Sr$_{2}$Pt$_{3}$Zn$_{4}$In [C222, No. 21], Cd$_{Zn}$ (site 1 of 3), 1 in 12 / LDA (remark: doubtful: it includes the strain energy of another functional's geometry) / substitution energy 0.33 eV
La$_{2}$Cu$_{3}$Ga$_{4}$Al [P-4m2, No. 115], Y$_{La}$, 1 in 8 / HSE06 / density of states within about 0.4 eV of the Fermi level 0.365 states/eV per atom
AuAsTe [C2/m], (100) surface, 22.9 Å film / r2SCAN / calculated band gap 0.00 eV
Ti$_{4}$RhAg, (110)-oriented slab, about 8 Å thick, with Au for the outermost Rh / r2SCAN / calculated band gap 0.00 eV
GeS2 [P42/nmc], I substituting for S, 1 in 16 / r2SCAN+D3(BJ) / substitution energy 1.59 eV
YSc$_{3}$In$_{2}$N$_{6}$ [C2, No. 5], neutral V$_{N}$ (site 3 of 3), 36-atom cell, from the pure elements / r2SCAN / formation energy 3.32 eV
Ru$_{2}$Co$_{3}$Ni [Pm, No. 6], neutral B$_{i}$, 36-atom cell / r2SCAN+rVV10 / density of states within about 0.4 eV of the Fermi level 0.978 states/eV per atom / spin polarisation near the Fermi level -26.57 % / net spin moment of the cell 39.03 μB / largest spin moment on one atom 2.018 μB
Nb$_{6}$WPt [I4/mmm, No. 139], neutral Nb$_{Pt}$, 32-atom cell / HSE06 / density of states within about 0.4 eV of the Fermi level 0.653 states/eV per atom
rutile ruthenium dioxide, Mn$_{Ru}$, 1 in 8 / WC (remark: doubtful) / net spin moment of the cell 1.635 μB
SrMgPdSi$_{2}$ [I-4m2, No. 119], neutral Pd$_{Si}$, 25-atom cell, from the pure elements / WC (remark: doubtful: it includes the strain energy of another functional's geometry) / formation energy 0.24 eV
Cu8Sb, (110) film, about 11 Å thick / LDA / work function 4.59 eV
InAlAsSb [Pmn21], (110) surface, 7.5 Å film / SCAN / calculated smallest direct gap 1.392 eV
CsB3H8 [Cmcm], neutral B vacancy (3-fold site), 72-atom cell, from the pure elements / PBEsol (remark: doubtful: a label or description may not fit the structure that was computed) / formation energy 2.60 eV
wurtzite magnesium selenide, Ge$_{Se}$, 1 in 24 / DSH (remark: doubtful) / calculated widest gap near the Fermi level 1.734 eV [measured: undoped MgSe (zincblende, F-43m): band gap = 4.0 eV]
zinc-blende beryllium polonide [F-43m, No. 216], neutral H$_{i}$, 32-atom cell / HSE06 / calculated widest gap near the Fermi level 1.448 eV / calculated gap between filled and empty levels 1.448 eV / net spin moment of the cell 1 μB / largest spin moment on one atom 0.583 μB
BaSr2Pd [Cmcm], (001) surface, 20.7 Å film / PBEsol / density of states within about 0.2 eV of the Fermi level 0.700 states/eV per atom